ordered Sn₀.₅Ge₀.₅C₇ [P4̄m2]; GFN1-xTB (tight binding); me*: 0.54 m_e
K₂TaBiO₆ [Fm3̄m]; PBEsol; me*: 0.26 m_e
WSeTe, 2D sheet, +2% in-plane biaxial strain; r2SCAN+D3(BJ); me*: 0.32 m_e
PbTiO2S [P4mm], at 5 GPa; PW91 (remark: doubtful); me*: 0.84 m_e
SrAl₂HfO₆ [R32]; PBE; me*: 0.62 m_e
GeBi₄Te₇ [P3̄m1], (0001) in-plane biaxial strain of +1%; LDA (remark: doubtful: the gap is so narrow that the bands may be inverted); me*: 0.11 m_e; vs observed: GeBi4Te7 (P-3m1): electron mass 0.27 m_e (298 K, conductivity mass, strongly degenerate n-type, plasma-edge reflectivity)
In4Te2SeS [Pm]; SCAN; me*: 0.09 m_e
ordered In₀.₆Ga₀.₄P [I4̄m2], +2.4% [100] uniaxial strain, lateral dimensions fixed; PBE; me*: 0.05 m_e
ordered Ge₀.₅Si₀.₅O₂ [P2₁], +1.6% [001] uniaxial strain, lateral dimensions fixed; RPBE+D3; me*: 0.64 m_e
YSc₃InN₅ [Cm], uniaxially strained by +2.4% along [010]; r2SCAN; me*: 0.41 m_e
ordered CsTa₀.₅Nb₀.₅O₃ [Pmm2]; PBE (remark: doubtful); me*: 0.53 m_e
PbZrO₂Se [P4mm], (100) in-plane biaxial strain of +2%; GLLB-SC; me*: 0.54 m_e
KLi₂AuO₂ [P1]; vdW-DF-C09 (remark: doubtful: it relaxed to a cell whose proportions differ from the given one's by over 8%); me*: 1.05 m_e
ordered Si₀.₅Ge₂.₅N₄ [Cc], (001) in-plane biaxial strain of -2.4%, no out-of-plane cell relaxation; PBE; me*: 0.34 m_e
ordered InP₀.₈₇₅As₀.₁₂₅ [Cm], (010) in-plane biaxial strain of -1%; r2SCAN; me*: 0.07 m_e
ordered Sn₁.₅Ge₀.₅SiN₄ [Pm], under 2 GPa; r2SCAN; me*: 0.27 m_e
YCuSe₂ [P2₁/c], (100) in-plane biaxial strain of +1.5%; PBEsol; me*: 0.20 m_e
Bi₃GaO₆ [R3]; PBE; me*: 1.45 m_e
defect chalcopyrite CdAl₂S₄; TASK; me*: 0.35 m_e
ordered HfSnSe₀.₅S₃.₅ [P1], (001) in-plane biaxial strain of +0.5%; PBEsol (remark: doubtful: the gap is so narrow that the bands may be inverted); me*: 0.47 m_e
ordered Ga₀.₈Al₀.₂P [R3m]; r2SCAN; me*: 0.35 m_e
ordered Ga₀.₅Al₀.₅Sb [Cm]; LDA; me*: 0.08 m_e
palmierite-type Sr₃P₂O₈; WC; me*: 0.44 m_e
ordered Al₀.₇₅Ga₀.₂₅As [P4̄3m], (111) in-plane biaxial strain of +4.5%; PBEsol+D3(BJ) (remark: doubtful); me*: 0.05 m_e